Calculated properties

At the DFT (PBEsol) level, tetragonal AlAuMg4 (space group I422) shows a lowest optical phonon at the zone centre (negative if imaginary) of 99.57 cm⁻¹, a resistivity from phonons at 300 K (in the basal plane) of 10.15 μΩ cm, a resistivity from phonons at 300 K (along c) of 8.852 μΩ cm, an electron-phonon coupling constant λ of 0.387 and an electrons' mean free path at 300 K of 12.47 nm.